First-principles data

| crystal | space group | method | result |
|---|---|---|---|
| BaAu2SnS4 | C2221 | r2SCAN+rVV10 | conduction-band effective mass along a 0.32 mₑ; electron effective mass along the c axis 0.39 mₑ; electron effective mass along b 0.53 mₑ |
| Tl2TcBr5Cl | I4mm, No. 107 | r2SCAN+rVV10 | ab-plane effective electron mass 1.1 mₑ; electron effective mass along the c axis 5.4 mₑ |
| Ba2BiAlSe5 | Cmc2_1, No. 36 | r2SCAN+rVV10 | conduction-band effective mass along a 0.20 mₑ; electron effective mass along the c axis 2.2 mₑ; electron effective mass along b 6.4 mₑ |
| C14H12CdO7 | Ima2, No. 46 | r2SCAN+rVV10 | electron effective mass along b 5.7 mₑ; electron effective mass along the c axis 9.2 mₑ; conduction-band effective mass along a 9.7 mₑ |
| KTl3(SeO3)2 | P-3m1, No. 164 | r²SCAN | ab-plane effective electron mass 1.1 mₑ; electron effective mass along the c axis 1.2 mₑ |
| BaZn2H6 | C2/m, No. 12 | r²SCAN | m_n* at 2° to the bc-plane normal 0.32 mₑ; electron mass 2° off the c-axis 0.42 mₑ; electron effective mass along b 0.57 mₑ |
| Ba3SrRe2O9 | P6_3/m, No. 176 | r²SCAN | ab-plane effective electron mass 9.2 mₑ; electron effective mass along the c axis 2.6 mₑ |
| Rb4LaCe3S8 | R-3m | r2SCAN+rVV10 | ab-plane effective electron mass 3.4 mₑ; electron effective mass along the c axis 2.1 mₑ |